With DFT (LDA), we obtain for antipolar o-Hf$_{0.5}$Zr$_{0.5}$O$_2$ (Pbca) with Ce substituted at 6.25% of the cation sites (no applied stress, one SQS realization with cell contents Hf$_{15}$Zr$_{15}$Ce$_2$O$_{64}$) a min(a$_{pc}$, b$_{pc}$, c$_{pc}$) of 4.998 angstrom, a b$_{pc}$ (a$_{pc}$ ≤ b$_{pc}$ ≤ c$_{pc}$) of 5.043 angstrom and a max(a$_{pc}$, b$_{pc}$, c$_{pc}$) of 5.210 angstrom.
With DFT (LDA), we obtain for the antipolar Pbca phase of Hf$_{0.5}$Zr$_{0.5}$O$_2$ with La and Ta substituted on 3.12% and 3.12% of the cation sites, respectively (no applied stress, one SQS realization with cell contents Hf$_{15}$Zr$_{15}$LaTaO$_{64}$) (remark: not checked against measurements) a min(a$_{pc}$, b$_{pc}$, c$_{pc}$) of 4.985 angstrom, a b$_{pc}$ (a$_{pc}$ ≤ b$_{pc}$ ≤ c$_{pc}$) of 5.031 angstrom and a max(a$_{pc}$, b$_{pc}$, c$_{pc}$) of 5.202 angstrom.
Calculations on tetragonal (P42/nmc) Hf0.5Zr0.5O2 with S on 3.12% of the anion sites (no applied stress, one SQS realization with cell contents Hf$_{16}$Zr$_{16}$O$_{62}$S$_2$) with DFT-HSE06 (remark: not checked against measurements; the tetragonal cell is distorted, and is tetragonal only on average) yield a min(a$_{pc}$, b$_{pc}$, c$_{pc}$) of 5.120 angstrom, a b$_{pc}$ (a$_{pc}$ ≤ b$_{pc}$ ≤ c$_{pc}$) of 5.135 angstrom and a max(a$_{pc}$, b$_{pc}$, c$_{pc}$) of 5.286 angstrom.
Calculations on non-polar orthorhombic HfO$_2$ (space group Pbcn) doped with 6.25 cat.% Si (in-plane cell vectors of the polar phase's (111) plane scaled by +2% biaxial strain, own orientation of lowest energy, one special quasi-random Hf$_{30}$Si$_2$O$_{64}$ cell) with DFT-PBEsol (remark: not checked against measurements) yield a min(a$_{pc}$, b$_{pc}$, c$_{pc}$) of 4.941 angstrom, a b$_{pc}$ (a$_{pc}$ ≤ b$_{pc}$ ≤ c$_{pc}$) of 5.128 angstrom and a max(a$_{pc}$, b$_{pc}$, c$_{pc}$) of 5.531 angstrom.
Calculations on monoclinic (P21/c) HfO2 with Si on 12.5% of the cation sites (stress-free, one quasi-random Hf28Si4O64 cell) with r²SCAN+rVV10 (remark: not checked against measurements; the monoclinic phase is strongly distorted) yield a min(a$_{pc}$, b$_{pc}$, c$_{pc}$) of 5.044 angstrom, a b$_{pc}$ (a$_{pc}$ ≤ b$_{pc}$ ≤ c$_{pc}$) of 5.062 angstrom and a max(a$_{pc}$, b$_{pc}$, c$_{pc}$) of 5.315 angstrom.
With r²SCAN+rVV10, we obtain for non-polar orthorhombic HfO$_2$ (space group Pbcn) co-doped with 6.25 cat.% La and 3.12 cat.% W (no applied stress, one SQS realization with cell contents Hf$_{29}$La$_2$WO$_{64}$) (remark: not checked against measurements) a min(a$_{pc}$, b$_{pc}$, c$_{pc}$) of 4.976 angstrom, a b$_{pc}$ (a$_{pc}$ ≤ b$_{pc}$ ≤ c$_{pc}$) of 5.193 angstrom and a max(a$_{pc}$, b$_{pc}$, c$_{pc}$) of 5.658 angstrom.
With DFT-PBEsol, we obtain for vacancy-compensated La-doped ZrO$_2$ (monoclinic, P21/c) with 6.25% La on cation sites and 1.56% vacancies on O sites (in-plane cell vectors of the polar phase's (111) plane scaled by +1% biaxial strain, own orientation of lowest energy, one special quasi-random Zr$_{30}$La$_2$O$_{63}$ cell) (remark: not checked against measurements) a min(a$_{pc}$, b$_{pc}$, c$_{pc}$) of 4.976 angstrom, a b$_{pc}$ (a$_{pc}$ ≤ b$_{pc}$ ≤ c$_{pc}$) of 5.127 angstrom and a max(a$_{pc}$, b$_{pc}$, c$_{pc}$) of 5.332 angstrom.
With DFT-r2SCAN, we obtain for monoclinic (P21/c) HfO2 with La on 12.5% of the cation sites and compensating vacancies on 3.12% of the O sites, with the dopants clustered on neighbouring sites (relaxed lattice, Hf$_{28}$La$_4$O$_{62}$ simulation cell) (remark: not checked against measurements) a min(a$_{pc}$, b$_{pc}$, c$_{pc}$) of 5.192 angstrom, a b$_{pc}$ (a$_{pc}$ ≤ b$_{pc}$ ≤ c$_{pc}$) of 5.202 angstrom and a max(a$_{pc}$, b$_{pc}$, c$_{pc}$) of 5.377 angstrom.
With DFT (LDA), we obtain for Ge-doped tetragonal Hf$_{0.5}$Zr$_{0.5}$O$_2$ (P42/nmc) with 6.25% of the cation sites substituted (in-plane cell vectors of the polar phase's (001) plane scaled by 0% biaxial strain, own orientation of lowest energy, one special quasi-random Hf$_{15}$Zr$_{15}$Ge$_2$O$_{64}$ cell) (remark: not checked against measurements; the tetragonal cell is distorted, and is tetragonal only on average) a min(a$_{pc}$, b$_{pc}$, c$_{pc}$) of 4.977 angstrom, a b$_{pc}$ (a$_{pc}$ ≤ b$_{pc}$ ≤ c$_{pc}$) of 5.013 angstrom and a max(a$_{pc}$, b$_{pc}$, c$_{pc}$) of 5.214 angstrom.
Calculations on monoclinic (P21/c) ZrO2 with Y on 12.5% of the cation sites and Ta on 12.5% of the cation sites (stress-free, one quasi-random Zr24Y4Ta4O64 cell) with r²SCAN+rVV10 (remark: not checked against measurements) yield a min(a$_{pc}$, b$_{pc}$, c$_{pc}$) of 5.132 angstrom, a b$_{pc}$ (a$_{pc}$ ≤ b$_{pc}$ ≤ c$_{pc}$) of 5.249 angstrom and a max(a$_{pc}$, b$_{pc}$, c$_{pc}$) of 5.280 angstrom.
Calculations on monoclinic P21/c HfO$_2$ co-doped with Al (6.25%) and Nb (6.25%) on the cation sublattice (in-plane cell vectors of the polar phase's (001) plane scaled by +2% biaxial strain, own orientation of lowest energy, one special quasi-random Hf$_{28}$Al$_2$Nb$_2$O$_{64}$ cell) with DFT-PBEsol (remark: not checked against measurements) yield a min(a$_{pc}$, b$_{pc}$, c$_{pc}$) of 5.076 angstrom, a b$_{pc}$ (a$_{pc}$ ≤ b$_{pc}$ ≤ c$_{pc}$) of 5.080 angstrom and a max(a$_{pc}$, b$_{pc}$, c$_{pc}$) of 5.335 angstrom.
With DFT (LDA), we obtain for yttrium and scandium co-doped monoclinic Hf$_{0.5}$Zr$_{0.5}$O$_2$ (P21/c) on 3.12% and 3.12% of cation sites respectively, with 1.56% of O sites vacant for charge compensation (no applied stress, one SQS realization with cell contents Hf$_{15}$Zr$_{15}$YScO$_{63}$) (remark: not checked against measurements) a min(a$_{pc}$, b$_{pc}$, c$_{pc}$) of 5.082 angstrom, a b$_{pc}$ (a$_{pc}$ ≤ b$_{pc}$ ≤ c$_{pc}$) of 5.165 angstrom and a max(a$_{pc}$, b$_{pc}$, c$_{pc}$) of 5.229 angstrom.
With DFT-PBEsol, we obtain for monoclinic Hf$_{0.5}$Zr$_{0.5}$O$_2$ (P21/c) alloyed with Si at 6.25% of the metal sites (in-plane cell vectors of the polar phase's (001) plane scaled by 0% biaxial strain, own orientation of lowest energy, one special quasi-random Hf$_{15}$Zr$_{15}$Si$_2$O$_{64}$ cell) (remark: not checked against measurements; the monoclinic phase is strongly distorted) a min(a$_{pc}$, b$_{pc}$, c$_{pc}$) of 5.018 angstrom, a b$_{pc}$ (a$_{pc}$ ≤ b$_{pc}$ ≤ c$_{pc}$) of 5.172 angstrom and a max(a$_{pc}$, b$_{pc}$, c$_{pc}$) of 5.283 angstrom.
With DFT-r2SCAN, we obtain for Mg:ZrO$_2$ in the antipolar Pbca phase, 3.12 cation% Mg, with compensating V_O on 1.56% of O sites (in-plane cell vectors of the polar phase's (001) plane scaled by -2% biaxial strain, own orientation of lowest energy, one special quasi-random Zr$_{31}$MgO$_{63}$ cell) (remark: not checked against measurements) a min(a$_{pc}$, b$_{pc}$, c$_{pc}$) of 4.969 angstrom, a b$_{pc}$ (a$_{pc}$ ≤ b$_{pc}$ ≤ c$_{pc}$) of 5.171 angstrom and a max(a$_{pc}$, b$_{pc}$, c$_{pc}$) of 5.272 angstrom.
With DFT-r2SCAN, we obtain for lanthanum-doped tetragonal Hf$_{0.5}$Zr$_{0.5}$O$_2$ (space group P42/nmc) with La on 12.5% of its cation sites and compensating vacancies on 3.12% of its O sites (in-plane cell vectors of the polar phase's (001) plane scaled by 0% biaxial strain, own orientation of lowest energy, one special quasi-random Hf$_{14}$Zr$_{14}$La$_4$O$_{62}$ cell) (remark: not checked against measurements; the tetragonal cell is distorted, and is tetragonal only on average) a min(a$_{pc}$, b$_{pc}$, c$_{pc}$) of 5.125 angstrom, a b$_{pc}$ (a$_{pc}$ ≤ b$_{pc}$ ≤ c$_{pc}$) of 5.167 angstrom and a max(a$_{pc}$, b$_{pc}$, c$_{pc}$) of 5.308 angstrom.
Calculations on the antipolar Pbca phase of ZrO$_2$ with Ga and Ta substituted on 6.25% and 6.25% of the cation sites, respectively (no applied stress, one SQS realization with cell contents Zr$_{28}$Ga$_2$Ta$_2$O$_{64}$) with DFT-PBEsol (remark: not checked against measurements) yield a min(a$_{pc}$, b$_{pc}$, c$_{pc}$) of 4.996 angstrom, a b$_{pc}$ (a$_{pc}$ ≤ b$_{pc}$ ≤ c$_{pc}$) of 5.051 angstrom and a max(a$_{pc}$, b$_{pc}$, c$_{pc}$) of 5.222 angstrom.
With r²SCAN+rVV10, we obtain for tetragonal (P42/nmc) Hf0.5Zr0.5O2 with Si on 9.38% of the cation sites (stress-free, one quasi-random Zr15Hf14Si3O64 cell) (remark: not checked against measurements; the tetragonal cell is distorted, and is tetragonal only on average) a min(a$_{pc}$, b$_{pc}$, c$_{pc}$) of 5.028 angstrom, a b$_{pc}$ (a$_{pc}$ ≤ b$_{pc}$ ≤ c$_{pc}$) of 5.029 angstrom and a max(a$_{pc}$, b$_{pc}$, c$_{pc}$) of 5.237 angstrom.
With DFT (LDA), we obtain for antipolar orthorhombic (Pbca) Hf0.5Zr0.5O2 with Gd on 6.25% of the cation sites, Ge on 3.12% of the cation sites and compensating vacancies on 1.56% of the O sites (stress-free, one quasi-random Zr15Hf14Gd2GeO63 cell) (remark: not checked against measurements) a min(a$_{pc}$, b$_{pc}$, c$_{pc}$) of 4.996 angstrom, a b$_{pc}$ (a$_{pc}$ ≤ b$_{pc}$ ≤ c$_{pc}$) of 5.021 angstrom and a max(a$_{pc}$, b$_{pc}$, c$_{pc}$) of 5.203 angstrom.
Calculations on monoclinic P21/c-phase HfO$_2$ containing Zr on 75% of the cation sites, with the dopants filling one cation plane and then the adjacent one, normal to the polar phase's c axis (relaxed lattice, Zr$_{24}$Hf$_8$O$_{64}$ simulation cell) with r²SCAN+rVV10 yield a min(a$_{pc}$, b$_{pc}$, c$_{pc}$) of 5.118 angstrom, a b$_{pc}$ (a$_{pc}$ ≤ b$_{pc}$ ≤ c$_{pc}$) of 5.221 angstrom and a max(a$_{pc}$, b$_{pc}$, c$_{pc}$) of 5.282 angstrom.
Calculations on antipolar orthorhombic (Pbca) ZrO2 with Al on 6.25% of the cation sites and compensating vacancies on 1.56% of the O sites (clamped to the polar phase's (001) plane at +1% biaxial strain, in its own lowest orientation, one quasi-random Zr30Al2O63 cell) with DFT (LDA) (remark: not checked against measurements) yield a min(a$_{pc}$, b$_{pc}$, c$_{pc}$) of 4.935 angstrom, a b$_{pc}$ (a$_{pc}$ ≤ b$_{pc}$ ≤ c$_{pc}$) of 5.050 angstrom and a max(a$_{pc}$, b$_{pc}$, c$_{pc}$) of 5.242 angstrom.
With r²SCAN+rVV10, we obtain for monoclinic (P21/c) Hf0.5Zr0.5O2 with Ga on 6.25% of the cation sites and Ta on 6.25% of the cation sites (stress-free, one quasi-random Hf14Zr14Ga2Ta2O64 cell) (remark: not checked against measurements) a min(a$_{pc}$, b$_{pc}$, c$_{pc}$) of 5.092 angstrom, a b$_{pc}$ (a$_{pc}$ ≤ b$_{pc}$ ≤ c$_{pc}$) of 5.159 angstrom and a max(a$_{pc}$, b$_{pc}$, c$_{pc}$) of 5.287 angstrom.
Calculations on polar Pca2₁ orthorhombic HfO$_2$ (epitaxially strained to the (011) plane of the polar phase at 0% biaxial strain, in its own lowest-energy orientation) with DFT-PBEsol (remark: not checked against measurements) yield a min(a$_{pc}$, b$_{pc}$, c$_{pc}$) of 5.017 angstrom, a b$_{pc}$ (a$_{pc}$ ≤ b$_{pc}$ ≤ c$_{pc}$) of 5.041 angstrom and a max(a$_{pc}$, b$_{pc}$, c$_{pc}$) of 5.228 angstrom.
With DFT-r2SCAN, we obtain for Zn-doped orthorhombic Pbcn Hf$_{0.5}$Zr$_{0.5}$O$_2$ with 3.12% of cation sites doped and charge-compensating O vacancies on 1.56% of O sites (no applied stress, one SQS realization with cell contents Zr$_{16}$Hf$_{15}$ZnO$_{63}$) (remark: not checked against measurements) a min(a$_{pc}$, b$_{pc}$, c$_{pc}$) of 4.952 angstrom, a b$_{pc}$ (a$_{pc}$ ≤ b$_{pc}$ ≤ c$_{pc}$) of 5.227 angstrom and a max(a$_{pc}$, b$_{pc}$, c$_{pc}$) of 5.716 angstrom.
With DFT-r2SCAN, we obtain for antipolar orthorhombic (Pbca) ZrO2 with Dy on 6.25% of the cation sites and compensating vacancies on 1.56% of the O sites (stress-free, one quasi-random Zr30Dy2O63 cell) (remark: not checked against measurements) a min(a$_{pc}$, b$_{pc}$, c$_{pc}$) of 5.063 angstrom, a b$_{pc}$ (a$_{pc}$ ≤ b$_{pc}$ ≤ c$_{pc}$) of 5.128 angstrom and a max(a$_{pc}$, b$_{pc}$, c$_{pc}$) of 5.283 angstrom.
With DFT-r2SCAN, we obtain for t-ZrO$_2$ (space group P42/nmc) co-doped with 3.12% Al and 3.12% Y on cation sites plus 1.56% compensating V_O per O site (no applied stress, one SQS realization with cell contents Zr$_{30}$AlYO$_{63}$) (remark: not checked against measurements) a min(a$_{pc}$, b$_{pc}$, c$_{pc}$) of 5.095 angstrom, a b$_{pc}$ (a$_{pc}$ ≤ b$_{pc}$ ≤ c$_{pc}$) of 5.095 angstrom and a max(a$_{pc}$, b$_{pc}$, c$_{pc}$) of 5.216 angstrom.
Calculations on P42/nmc tetragonal Hf$_{0.5}$Zr$_{0.5}$O$_2$ containing 12.5% aluminum and 6.25% tungsten on the metal sites (no applied stress, one SQS realization with cell contents Hf$_{13}$Zr$_{13}$Al$_4$W$_2$O$_{64}$) with r²SCAN+rVV10 (remark: not checked against measurements; the tetragonal cell is distorted, and is tetragonal only on average) yield a min(a$_{pc}$, b$_{pc}$, c$_{pc}$) of 5.022 angstrom, a b$_{pc}$ (a$_{pc}$ ≤ b$_{pc}$ ≤ c$_{pc}$) of 5.035 angstrom and a max(a$_{pc}$, b$_{pc}$, c$_{pc}$) of 5.215 angstrom.
Calculations on Hf$_{0.5}$Zr$_{0.5}$O$_2$ (monoclinic, P21/c) (in-plane cell vectors of the polar phase's (011) plane scaled by -1% biaxial strain, own orientation of lowest energy, one special quasi-random Hf$_{16}$Zr$_{16}$O$_{64}$ cell) with DFT-r2SCAN (remark: not checked against measurements) yield a min(a$_{pc}$, b$_{pc}$, c$_{pc}$) of 5.126 angstrom, a b$_{pc}$ (a$_{pc}$ ≤ b$_{pc}$ ≤ c$_{pc}$) of 5.214 angstrom and a max(a$_{pc}$, b$_{pc}$, c$_{pc}$) of 5.408 angstrom.
Calculations on P21/c monoclinic ZrO$_2$ doped with Ge on 6.25% of cation sites, dopants filling adjacent cation planes in turn, planes normal to b of the polar phase (relaxed lattice, Zr$_{30}$Ge$_2$O$_{64}$ simulation cell) with DFT-PBEsol (remark: not checked against measurements) yield a min(a$_{pc}$, b$_{pc}$, c$_{pc}$) of 5.119 angstrom, a b$_{pc}$ (a$_{pc}$ ≤ b$_{pc}$ ≤ c$_{pc}$) of 5.161 angstrom and a max(a$_{pc}$, b$_{pc}$, c$_{pc}$) of 5.334 angstrom.
Calculations on antipolar Pbca HfO$_2$ with a cation-site Sn fraction of 3.12% and an uncompensated O-site vacancy fraction of 1.56% (no applied stress, one SQS realization with cell contents Hf$_{31}$SnO$_{63}$) with DFT-PBEsol (remark: not checked against measurements) yield a min(a$_{pc}$, b$_{pc}$, c$_{pc}$) of 4.982 angstrom, a b$_{pc}$ (a$_{pc}$ ≤ b$_{pc}$ ≤ c$_{pc}$) of 5.059 angstrom and a max(a$_{pc}$, b$_{pc}$, c$_{pc}$) of 5.226 angstrom.
Calculations on vacancy-compensated Al-doped HfO$_2$ (monoclinic, P21/c) with 6.25% Al on cation sites and 1.56% vacancies on O sites (in-plane cell vectors of the polar phase's (111) plane scaled by +1% biaxial strain, own orientation of lowest energy, one special quasi-random Hf$_{30}$Al$_2$O$_{63}$ cell) with DFT-PBEsol (remark: not checked against measurements; the monoclinic phase is strongly distorted) yield a min(a$_{pc}$, b$_{pc}$, c$_{pc}$) of 5.031 angstrom, a b$_{pc}$ (a$_{pc}$ ≤ b$_{pc}$ ≤ c$_{pc}$) of 5.157 angstrom and a max(a$_{pc}$, b$_{pc}$, c$_{pc}$) of 5.406 angstrom.
With DFT (LDA), we obtain for tetragonal (P42/nmc) ZrO2 with Gd on 12.5% of the cation sites and compensating vacancies on 3.12% of the O sites (clamped to the polar phase's (111) plane at -2% biaxial strain, in its own lowest orientation, one quasi-random Zr28Gd4O62 cell) (remark: not checked against measurements) a min(a$_{pc}$, b$_{pc}$, c$_{pc}$) of 5.067 angstrom, a b$_{pc}$ (a$_{pc}$ ≤ b$_{pc}$ ≤ c$_{pc}$) of 5.079 angstrom and a max(a$_{pc}$, b$_{pc}$, c$_{pc}$) of 5.087 angstrom.
Calculations on barium-doped tetragonal HfO$_2$ (space group P42/nmc) with Ba on 3.12% of its cation sites and compensating vacancies on 1.56% of its O sites (in-plane cell vectors of the polar phase's (001) plane scaled by -2% biaxial strain, own orientation of lowest energy, one special quasi-random Hf$_{31}$BaO$_{63}$ cell) with DFT-r2SCAN (remark: not checked against measurements; the tetragonal cell is distorted, and is tetragonal only on average) yield a min(a$_{pc}$, b$_{pc}$, c$_{pc}$) of 4.932 angstrom, a b$_{pc}$ (a$_{pc}$ ≤ b$_{pc}$ ≤ c$_{pc}$) of 5.164 angstrom and a max(a$_{pc}$, b$_{pc}$, c$_{pc}$) of 5.184 angstrom.